Simulation summary

Task: estimate the r²SCAN result for a free-standing (111) slab, 1.19 nm thick, of Ag (Fm-3m) (5 atomic planes, ordered array of 6.9 O adatoms per nm² on the upper surface, at 300 K, current flow in the [10-1] direction) (remark: not checked against measurements; magnetic here, unlike the bulk, perhaps spuriously).
Answer: ballistic-limit G/W (chemical potential shift Δμ = -0.2 eV) 8.43 G₀/nm, ballistic-limit G/W (chemical potential shift Δμ = -0.1 eV) 8.78 G₀/nm, ballistic-limit G/W (chemical potential shift Δμ = +0.1 eV) 9.87 G₀/nm and ballistic-limit G/W (chemical potential shift Δμ = +0.2 eV) 9.82 G₀/nm

Q: What does RPBE on rescaled r2SCAN geometries give for a free-standing 1.47 nm thick (100) film of Cu3Al (Pmmn) (with the a axis shorter than b, 7 atomic layers, 300 K, current along [001]) (remark: not checked against measurements)?
A: The ballistic-limit G/W (chemical potential shift Δμ = -0.2 eV) is 15.4 G₀/nm, the ballistic-limit G/W (chemical potential shift Δμ = -0.1 eV) is 15.2 G₀/nm, the ballistic-limit G/W (chemical potential shift Δμ = +0.1 eV) is 16.5 G₀/nm and the ballistic-limit G/W (chemical potential shift Δμ = +0.2 eV) is 16.3 G₀/nm.